Ge3PbSi6 in No. 44 by PBEsol → elastic Debye temperature θ_D 359.7 K
Li2MgN2Zn in No. 160 by PBEsol → elastic Debye temperature θ_D 743.3 K
HfMoN2 in Pmma by PBEsol → elastic Debye temperature θ_D 591.2 K
Br2Cl2Cs2Pt in No. 25 by PBEsol → elastic Debye temperature θ_D 117.7 K
Na2RbSc3Se6 in No. 8 by PBEsol → elastic Debye temperature θ_D 267.2 K
Sc2Ga3N5 in Imm2 by PBEsol → elastic Debye temperature θ_D 520.5 K
ordered In0.5Al0.5S in No. 12 by PBEsol → elastic Debye temperature θ_D 257.0 K
B6N5P in No. 25 by SevenNet-0 (machine-learned potential) → elastic Debye temperature θ_D 1229 K